formula, symmetry, system, method, remark, result, measured
TiNiCu2, "P4/nmm, no. 129", -, EAM (force field), doubtful: it relaxed to a cell whose proportions differ from the given one's by over 8%, minimum optical phonon frequency ω_min at the Γ point (imaginary modes negative) 91.85 cm^-1, -
Lu2ScAlO6, "C2/m, no. 12", +3% [010] uniaxial strain, r2SCAN, -, "reciprocal of the direction-averaged inverse hole effective mass 1.418 m_e; energy relative to the unstrained structure 8.165 meV atom⁻¹; uniaxial stress (+ tensile, − compressive) 7.807 GPa", -
HgMn6S7, "I-4m2, no. 119", -, MACE-MPA-0 (machine-learned potential), -, "elastic tensor component C44 14.92 GPa; Poisson's ratio ν_H in the Hill approximation 0.374; longitudinal acoustic velocity (polycrystalline average) 3.497 km/s; speed of sound (shear waves, polycrystal) 1.567 km/s; Debye characteristic temperature from elastic data 184.8 K", -
WSn3Se8, "P3m1, no. 156", -, HSE06, "doubtful: the average over energy may be far from the value at the Fermi level itself, and can even change the other way", density of states within about 0.4 eV of the Fermi energy 0.130 states/eV per atom, -
SrMgNiPdSi2, P21/m, -, PBEsol, -, ΔH_f -0.61 eV/atom, -
Sr3MoO6, "C2/m, no. 12", -, HSE06, -, calculated bandgap 3.66 eV, -
Ru4Ir5, "I4/mmm, no. 139", -, r2SCAN, -, "elastic tensor component C33 613.6 GPa; elastic tensor component C44 290.8 GPa; Poisson's ratio ν_H in the Hill approximation 0.224; longitudinal acoustic velocity (polycrystalline average) 6.153 km/s; speed of sound (shear waves, polycrystal) 3.668 km/s; Debye characteristic temperature from elastic data 502.9 K", -
SnSi5N8, "Pm, no. 6", sheared by +2.25% between the [010] and [001] axes, HSE06, -, mean distance to the closest neighbouring atom 1.745 Å; shortest Sn nearest-neighbour distance 1.925 Å; longest Sn–neighbour distance in the first coordination sphere 1.994 Å, -
KInO2, "R-3m, no. 166", -, LDA, -, calculated bandgap 0.63 eV, -
IrTe6Br3, "R-3c, no. 167", +0.75% [0001] uniaxial strain, rev-vdW-DF2, -, calculated bandgap 0.90 eV, -
CeCoSb2, "P4/nmm, no. 129", -0.8% isotropic strain within the (110) plane, PET-OMat-S (machine-learned potential), -, energy relative to the unstrained structure 1.515 meV atom⁻¹; average in-plane stress (σ_xx + σ_yy)/2 (tensile > 0) -1.323 GPa, -
RuCo4Al5, "Cmmm, no. 65", -0.8% isotropic strain within the (001) plane, MACE-MPA-0 (machine-learned potential), -, volume 11.9 Å³/atom, -
Ga3AlPAs3, "P3m1, no. 156", -, PET-OMat-S (machine-learned potential), -, "elastic tensor component C44 34.08 GPa; Poisson's ratio ν_H in the Hill approximation 0.241; empirically predicted hardness H_V 6.123 GPa; longitudinal acoustic velocity (polycrystalline average) 5.171 km/s; speed of sound (shear waves, polycrystal) 3.022 km/s; Debye characteristic temperature from elastic data 350.9 K", -
CdS, "P3m1, no. 156", -, HSE06, -, ΔH_f -0.75 eV/atom, CdS (ZnS type): formation enthalpy = -162 kJ/mol
Co7Al, Fm-3m, +1.6% biaxial strain in the (001) plane, PBEsol, -, volume 10.8 Å³/atom, -
YPdCd, "P-62m, no. 189", -, TM, doubtful: it includes the strain energy of another functional's geometry, ΔH_f -0.64 eV/atom, -
Ag2ZnBr2I2, P1, -, r2SCAN, -, reciprocal of the direction-averaged inverse hole effective mass 0.685 m_e; Hill shear modulus 5.72 GPa; Hill Young's modulus E_H 15.36 GPa; Poisson's ratio ν_H in the Hill approximation 0.342; longitudinal acoustic velocity (polycrystalline average) 2.182 km/s, -
Mo3WS12, "Cm, no. 8", -, r2SCAN, -, average electron effective mass 1.01 m_e, -
Sc3Fe2Mn6Ni, "R-3m, no. 166", -, PBEsol, -, crystal density 6.829 g/cm³; mean distance to the closest neighbouring atom 2.448 Å; unit-cell parameter a 4.673 Å; lattice parameter c 24.49 Å; mean Mn-site bond distance (CN = 7) 2.380 Å, -
Mg4ZnHgAs4, P3m1, -, HSE06, -, volume 20.9 Å³/atom, -
Cu2ZnSnS4, "Fmm2, no. 42", -, B3PW91, -, calculated bandgap 1.48 eV, -
Ag5Al4, "P63/mcm, no. 193", -, EAM (force field), -, minimum optical phonon frequency ω_min at the Γ point (imaginary modes negative) -33.01 cm^-1, -
ScCo2Ga2, "I4/mmm, no. 139", with the lattice vectors of YCo2Ga2, LDA (VWN), -, calculated bandgap 0.00 eV, -
NiMo7, "P4/mmm, no. 123", -, EAM (force field), -, bulk modulus B_0 227 GPa, -